Calculated properties

ordered In0.5Al0.5As0.5Sb0.5 (R3m) was studied in HISS, where its volume equals 28.4 Å3/atom.
Within MACE-MPA-0+D3(BJ) (machine-learned potential), Bi2S2Se (R3m) is found to have a volume of 26.3 Å3/atom.